Calculated properties

A vacancy–manganese defect pair (V_N–Mn_Ga) in wurtzite GaN (charge +3, spin 2, about Cs symmetry, nucleus: Ga with 4 N at 1.94 to 1.97 Å, 3.34 Å from the atom with the most spin) was studied in hybrid DFT (HSE06), where its C_Q(⁶⁹Ga) equals -7.32 MHz, its quadrupole asymmetry parameter equals 0.80, its Voronoi spin population of the atom equals 0.010 electrons, its s-orbital spin population in the atom's PAW sphere equals 0.004 electrons and its p-projected spin magnetization within the atom's PAW sphere equals 0.006 electrons.